{"compound": "cubic BN (F-43m) with Se at 6.25% of the N positions and a dopant density of 5.3 × 10²¹ /cm³", "system": "periodic dopants in charge state q = 0, undoped lattice parameters from r2SCAN, w/o SOC", "method": "r2SCAN", "remark": "the same calculation in HSE06 missed its lab check", "optical effective mass of the undoped host in the rigid-band approximation at the same electron concentration [m_e]": 0.481, "unscreened plasma frequency ħω_p (rigid-band model of the undoped host, same electron density) [eV]": 3.90}
{"compound": "heavily Cd-doped InAlP₂ (P-4m2) with 6.25% substitution on the In sublattice (6.8×10²⁰ cm⁻³)", "system": "ordered alloy, neutral dopants in a periodic supercell, undoped r2SCAN lattice parameters, without SOC", "method": "r2SCAN", "remark": "the same calculation in HSE06 missed its lab check", "optical effective mass of the undoped host at the same hole concentration in the rigid-band approximation [m_e]": 0.661, "unscreened ħω_p (undoped host, rigid bands, same hole concentration) [eV]": 1.19}
{"compound": "cubic SrTiO₃ (Pm-3m) with Y at 6.25% of the Sr positions and a dopant density of 1.0 × 10²¹ /cm³", "system": "periodic dopants in charge state q = 0, undoped lattice parameters from r2SCAN, w/o SOC", "method": "LAK on r2SCAN geometries", "remark": "the same calculation in HSE06 missed its lab check; forms that distort the whole host were lower", "optical effective mass of the undoped host in the rigid-band approximation at the same electron concentration [m_e]": 0.769, "unscreened plasma frequency ħω_p (rigid-band model of the undoped host, same electron density) [eV]": 1.37}
{"compound": "cubic SrTiO3 (Pm-3m) with Sb on 12.5% of the Ti sites (2.1×10²¹ cm⁻³)", "system": "periodic array of neutral dopants, at the undoped r2SCAN lattice, no spin-orbit coupling", "method": "TASK on r2SCAN geometries", "remark": "the same calculation in HSE06 missed its lab check; forms that distort the whole host were lower", "optical effective mass of the undoped host in the rigid-band approximation at the same electron concentration [m_e]": 0.803, "unscreened plasma frequency ħω_p (rigid-band model of the undoped host, same electron density) [eV]": 1.90}
{"compound": "F-43m GaP containing 3.9×10²⁰ cm⁻³ of S_P defects (1.56% of P sites)", "system": "periodic dopants in charge state q = 0, undoped lattice parameters from r2SCAN, w/o SOC", "method": "r2SCAN", "remark": "the same calculation in HSE06 missed its lab check; the sampled k-points may miss some valleys", "conductivity effective mass of the undoped host with an equal electron concentration in jellium [m_e]": 0.396, "unscreened plasma frequency of the undoped host with the same number of electrons in a jellium background [eV]": 1.16}
{"compound": "diamond (Fd-3m) with As on 3.12% of the C sites (5.5×10²¹ cm⁻³)", "system": "periodic array of neutral dopants, at the undoped r2SCAN lattice, no spin-orbit coupling", "method": "r2SCAN", "remark": "the same calculation in HSE06 missed its lab check", "optical effective mass of the undoped host in the rigid-band approximation at the same electron concentration [m_e]": 0.467, "unscreened plasma frequency ħω_p (rigid-band model of the undoped host, same electron density) [eV]": 4.05}
{"compound": "heavily Be-doped InAlP₂ (P-4m2) with 6.25% substitution on the Al sublattice (6.8×10²⁰ cm⁻³)", "system": "ordered alloy, neutral dopants in a periodic supercell, undoped r2SCAN lattice parameters, without SOC", "method": "HSE06 on r2SCAN geometries", "remark": "this method missed its lab check", "optical effective mass of the undoped host at the same hole concentration in the rigid-band approximation [m_e]": 0.637, "unscreened ħω_p (undoped host, rigid bands, same hole concentration) [eV]": 1.21}
{"compound": "F-43m AlSb containing 2.7×10²⁰ cm⁻³ of Te_Sb defects (1.56% of Sb sites)", "system": "periodic impurity array (q = 0), undoped r2SCAN+rVV10 latt. params., w/o SOC", "method": "LAK on r2SCAN geometries", "remark": "the same calculation in HSE06 missed its lab check", "optical effective mass of the undoped host in the rigid-band approximation at the same electron concentration [m_e]": 0.380, "unscreened plasma frequency ħω_p (rigid-band model of the undoped host, same electron density) [eV]": 0.986}
{"compound": "heavily Si-doped InAlP₂ (P-4m2) with 6.25% substitution on the Al sublattice (6.8×10²⁰ cm⁻³)", "system": "ordered alloy, neutral dopants in a periodic supercell, undoped r2SCAN lattice parameters, without SOC", "method": "LAK on r2SCAN geometries", "remark": "the same calculation in HSE06 missed its lab check", "optical effective mass of the undoped host in the rigid-band approximation at the same electron concentration [m_e]": 0.462, "unscreened plasma frequency ħω_p (rigid-band model of the undoped host, same electron density) [eV]": 1.43}
{"compound": "Se-site-doped 2H-WSe₂ (P63/mmc) with an atomic ratio Cl/(Se + Cl) of 2.08% (6.7×10²⁰ cm⁻³)", "system": "non-SOC calculation, bulk layered phase, ordered array of charge-neutral dopants, undoped lattice constants from r2SCAN+rVV10", "method": "HSE06 on r2SCAN+rVV10 geometries", "remark": "this method missed its lab check; the sampled k-points may miss some valleys", "conductivity effective mass of the undoped host with an equal electron concentration in jellium [m_e]": 0.526, "unscreened plasma frequency of the undoped host with the same number of electrons in a jellium background [eV]": 1.33}
{"compound": "AlAs (F-43m) with C on 6.25% of the As sites (1.4×10²¹ cm⁻³)", "system": "periodic array of neutral dopants, at the undoped r2SCAN lattice, no spin-orbit coupling", "method": "HSE06 on r2SCAN geometries", "remark": "this method missed its lab check", "optical effective mass of the undoped host at the same hole concentration in the rigid-band approximation [m_e]": 0.554, "unscreened ħω_p (undoped host, rigid bands, same hole concentration) [eV]": 1.84}
{"compound": "F-43m BAs containing 5.7×10²⁰ cm⁻³ of Ge_As defects (1.56% of As sites)", "system": "periodic dopants in charge state q = 0, undoped lattice parameters from r2SCAN, w/o SOC", "method": "r2SCAN", "remark": "the same calculation in HSE06 missed its lab check", "optical effective mass of the undoped host at the same hole concentration in the rigid-band approximation [m_e]": 0.327, "unscreened ħω_p (undoped host, rigid bands, same hole concentration) [eV]": 1.55}